r2SCAN+rVV10 predicts that the (211) facet of tetragonal Al4SnSb2Te [I-42m] has a γ_surf of 0.78 J m⁻².
DFT-r2SCAN gives the (011) facet of orthorhombic Th5GeSe4 [Immm] a γ_surf of 0.97 J m⁻².
DFT-r2SCAN predicts that the (121) facet of tetragonal NiZn4 [I4/m] (spin-unpolarized) has a γ_surf of 1.05 J m⁻².
r2SCAN+rVV10 predicts that the (11-1) facet of monoclinic Al2Si2O7 [C2/c] has a γ_surf of 1.26 J m⁻².
DFT-r2SCAN predicts that the (310) facet of monoclinic Rb2Ge2S5 [C2/c] has a γ_surf of 0.18 J m⁻².
DFT-r2SCAN predicts that the (100) facet of tetragonal Ca3Ga2Sn2GeO12 [I41/acd] (remark: may be polar) has a γ_surf of 1.62 J m⁻².
DFT-r2SCAN gives the (110) facet of monoclinic Ag2ZnSiSe3S [Cm] a γ_surf of 0.36 J m⁻².
DFT-r2SCAN gives the (11-3) surface of Y5Au2 [C2/c] a γ_surf of 1.17 J m⁻².
r2SCAN+D4 predicts that the (010) surface of HfTe5 [Cmcm] has a γ_surf of 0.11 J m⁻².
DFT-r2SCAN predicts that the (10-10) facet of hexagonal SrAl(BO3)F2 [P-62c] has a γ_surf of 0.87 J m⁻².
r2SCAN+rVV10 gives the (001) facet of orthorhombic ZrSnSe4 [Imm2] a γ_surf of 0.17 J m⁻².
DFT-r2SCAN gives the (101) facet of tetragonal Ag2MgGeTe4 [I-4] (remark: may be polar) a γ_surf of 0.33 J m⁻².